Calculated properties

Calculations on the Cu-Zn-Bi compound CuZnBi (No. 216) (in the CuSnBi lattice) with hybrid DFT (HSE06) (remark: without LO-TO splitting) yield a highest phonon wavenumber at q = 0 (without LO–TO splitting) of 95 cm^-1. Calculations on NbPdSi (niobium palladium silicide) (No. 194) with hybrid DFT (HSE06) (remark: without LO-TO splitting) yield a highest phonon wavenumber at q = 0 (without LO–TO splitting) of 341 cm^-1. With hybrid DFT (HSE06), we obtain for Ag4SnIn (P4/mmm) (remark: without LO-TO splitting) a highest phonon wavenumber at q = 0 (without LO–TO splitting) of 139 cm^-1. With DFT-PBEsol, we obtain for the Ti-V-Ni-Pd compound Ti5VNiPd (No. 25) (+4.5% equibiaxial strain in (100), other strain components zero) (remark: without LO-TO splitting) a highest phonon wavenumber at q = 0 (without LO–TO splitting) of 299 cm^-1. With DFT (r2SCAN), we obtain for Al3NAs2 (No. 119) (pressurized to 8 GPa) (remark: without LO-TO splitting) a highest phonon wavenumber at q = 0 (without LO–TO splitting) of 544 cm^-1. Calculations on Al2AsSb (Pmm2) with PET-MAD-S 1.6 (machine-learned potential) (remark: without LO-TO splitting) yield a highest phonon wavenumber at q = 0 (without LO–TO splitting) of 361 cm^-1. Calculations on CuScS2 (copper scandium sulfide) (No. 122) with DFT (r2SCAN) (remark: without LO-TO splitting) yield a highest phonon wavenumber at q = 0 (without LO–TO splitting) of 364 cm^-1. Calculations on the Ta-Fe compound Ta5Fe (No. 123) (+2.4% biaxial strain parallel to (100)) with hybrid DFT (HSE06) (remark: without LO-TO splitting) yield a highest phonon wavenumber at q = 0 (without LO–TO splitting) of 208 cm^-1. With HISS, we obtain for Rb2CaMgF6 (Fm-3m) (at 1.5 GPa) (remark: without LO-TO splitting) a highest phonon wavenumber at q = 0 (without LO–TO splitting) of 495 cm^-1. With DFT (LDA), we obtain for Ca3PBr3 (No. 221) (-1.5% strain along the [001] axis, no transverse cell relaxation) (remark: without LO-TO splitting) a highest phonon wavenumber at q = 0 (without LO–TO splitting) of 264 cm^-1. With DFT (r2SCAN), we obtain for LiAg4Cl5 (lithium silver chloride) (No. 87) (remark: without LO-TO splitting) a highest phonon wavenumber at q = 0 (without LO–TO splitting) of 206 cm^-1. Calculations on the Rh-Al compound Rh2Al3 (No. 164) (in the Pt2Al3 lattice) with hybrid DFT (HSE06) (remark: without LO-TO splitting) yield a highest phonon wavenumber at q = 0 (without LO–TO splitting) of 317 cm^-1. With PET-MAD-S 1.6 (machine-learned potential), we obtain for Al5As3Se3 (No. 25) (remark: without LO-TO splitting) a highest phonon wavenumber at q = 0 (without LO–TO splitting) of 419 cm^-1. Calculations on the Ti-Ta-Nb compound TiTa2Nb5 (No. 139) with PET-OMat-S (machine-learned potential) (remark: without LO-TO splitting) yield a highest phonon wavenumber at q = 0 (without LO–TO splitting) of 206 cm^-1. Calculations on Lu6TeO12 (R-3) (on the lattice of Y6TeO12) with hybrid DFT (HSE06) (remark: without LO-TO splitting) yield a highest phonon wavenumber at q = 0 (without LO–TO splitting) of 696 cm^-1. Calculations on the Sc-Ni-Sn compound ScNiSn (No. 216) with DFT-PBEsol (remark: without LO-TO splitting) yield a highest phonon wavenumber at q = 0 (without LO–TO splitting) of 228 cm^-1.